Compound & Space group & System & Functional & Remark & Result \\
\hline
monoclinic HfO2 & P21/c & C on O's site next to La on Hf's site, on the O site with 4 Hf neighbours at a mean 2.20 Å, net spin 1 μB at charge 0 and 0 μB at charge -1 & r2SCAN & such barriers missed their lab check, and real ones can be far lower & classical barrier for electron capture at charge state 0 (configuration-coordinate diagram) 0.30 eV; Marcus barrier for conduction-band electron capture by the 0 charge state 0.24 eV \\
Ti(0001) (clean surface) & - & ordered monolayer of the amine C10H6F17N (R-NH2 → RNH2*, R = 1H,1H,2H,2H-perfluorodecyl), 2.25 molecules per nm², 1 per cell & optB88-vdW on rev-vdW-DF2 geometries & not checked against measurements; r2SCAN+rVV10's magnetism here may be an artefact; without spin, though the layer may be magnetic & ΔE$_{rxn}$ per molecule (vs uncoated surface + gas, negative if favourable) -2.25 eV \\